Computed values

According to r2SCAN+rVV10, a Cl atom (in Cl3Zr; bonded to Zr, and to Zn of the surface) of reacted ZrCl4 (split into Cl3F2Zr (with F2 from the slab, on O and Zn) and Cl (on Zn)) on fluorinated hexagonal (wurtzite) ZnO(10-10) with a surface F density of 11.9 nm⁻² (surface concentration Γ = 0.75 nm⁻²) (remark: the surface is metastable, as it has a lower form; other products may be lower) has a Cl–Zr bond length of 2.66 Å, a Cl–Zn(surf) bond length of 2.33 Å and a vertical offset Δz from the highest non-H atom of the pre-adsorption surface of 0.5 Å.